Simulation summary

crystal  symmetry  functional  remark  result
YMn2B2  I4/mmm  r²SCAN  -  volume per atom 12 Å³ per atom
W3O8  P-1  r2SCAN+U  the magnetic order is undecided  net magnetization 0.0 μB per atom